Computed values

VCu2 (I4/mmm), (101) surface, 9.8 Å film; MS-PBEl (remark: doubtful: it includes the strain energy of another functional's geometry); surface energy per unit area 2.18 J m⁻²
AuNbZr₂ (P4/mmm, #123), (110) face, thickness t = 7.3 Å; PBEsol; surface energy per unit area 1.85 J m⁻²
RuIr8 (I4/mmm), (110) surface, 22.9 Å film; SevenNet-0 (machine-learned potential); surface energy per unit area 2.73 J m⁻²
Pb2CdSnSe4 (R3m), (11-20) surface, 10.5 Å film; HSE06; surface energy per unit area 0.27 J m⁻²
BiIn3S6 (P21/m), (010) surface, 5.8 Å film; PBEsol; surface energy per unit area 0.66 J m⁻²
Ni₄Sn₆Y (I4̄2m, #121), (001) face, thickness t = 4.6 Å; PBEsol; surface energy per unit area 1.02 J m⁻²
tetragonal CsO₂, (001) face, thickness t = 14.3 Å; CHGNet 0.3.0 (machine-learned potential); surface energy per unit area 0.10 J m⁻²
LiYCu2P2 (P-3m1), (10-10) surface, 13.6 Å film; BEEF-vdW (remark: doubtful: it includes the strain energy of another functional's geometry); surface energy per unit area 1.44 J m⁻²
Ca₃SrZn₂ (P4mm, #99), (110) face, thickness t = 7.9 Å; PET-MAD-S 1.6 (machine-learned potential); surface energy per unit area 0.57 J m⁻²
AlAsInSb (Pmmn, #59), (100) face, thickness t = 17.5 Å; HSE06 (remark: doubtful: it includes the strain energy of another functional's geometry); surface energy per unit area 0.30 J m⁻²
CoGaLiTa (F4̄3m, #216), (110) face, thickness t = 10.3 Å; r2SCAN; surface energy per unit area 2.21 J m⁻²
L10 IrV (P4/mmm, #123), (101) face, thickness t = 13.1 Å; r2SCAN; surface energy per unit area 2.37 J m⁻²
CoNiSb₂Zr₂ (I4̄2d, #122), (110) face, thickness t = 6.4 Å; HISS (remark: doubtful: it includes the strain energy of another functional's geometry); surface energy per unit area 1.58 J m⁻²
LuNi (Pnma), (010) surface, 4.0 Å film; SOGGA (remark: doubtful: it includes the strain energy of another functional's geometry); surface energy per unit area 1.62 J m⁻²
CuTi₅ (Cmmm, #65), (100) face, thickness t = 8.0 Å; SevenNet-0 (machine-learned potential); surface energy per unit area 1.64 J m⁻²
ScAsTe (P4/nmm), (100) surface, 9.7 Å film; PBEsol; surface energy per unit area 0.98 J m⁻²
N₂TiZr₂ (C2/m, #12), (010) face, thickness t = 6.9 Å; r2SCAN; surface energy per unit area 1.70 J m⁻²
MgRhRuSi (F4̄3m, #216), (110) face, thickness t = 8.4 Å; PBEsol; surface energy per unit area 2.00 J m⁻²
C₃Hf₂Nb₂ (C2/m, #12), (001) face, thickness t = 16.0 Å; HSE06 (remark: doubtful: it includes the strain energy of another functional's geometry); surface energy per unit area 2.47 J m⁻²
Co₃Ru (P6̄m2, #187), (112̄0) face, thickness t = 6.4 Å; r2SCAN (remark: doubtful: it includes the strain energy of another functional's geometry); surface energy per unit area 2.38 J m⁻²
InLa₆Sn₂ (P6̄2m, #189), (101̄0) face, thickness t = 15.0 Å; LDA (remark: doubtful: it includes the strain energy of another functional's geometry); surface energy per unit area 0.95 J m⁻²
SnMoO4 (I41md), (110) surface, 4.7 Å film; r2SCAN (remark: not the ground state; doubtful: it includes the strain energy of another functional's geometry); surface energy per unit area 0.61 J m⁻²
CuNiSb₂ (P3̄m1, #164), (101̄0) face, thickness t = 14.0 Å; PBEsol; surface energy per unit area 0.84 J m⁻²
C₃Si₂Ta (P3m1, #156), (112̄0) face, thickness t = 7.0 Å; PBEsol; surface energy per unit area 1.41 J m⁻²